First-principles data

fluorinated monoclinic HfO₂(1̄11) with a surface F density of 18.3 × 10¹⁴ cm⁻², surface Hf atom (bonded to 3 O and 4 F, and to F of the adsorbate; 2.0 Å below the adsorbate-free surface's top heavy atom) beside reacted SF4 (split into F3S (with no bond to the surface) and F (on Hf)), coverage 0.76 per nm²; r²SCAN ΔSCF on r²SCAN+rVV10 geometries (remark: its lab check passed, but had no case like this; the surface is metastable, as it has a lower form; its calibration, in a metal, may not carry over; other products may be lower; less sure for a transition metal in a compound); Hf 4f7/2 core ionization energy (relative to the vacuum level of the surface with no adsorbate, calibrated using one experimental peak) 24.85 eV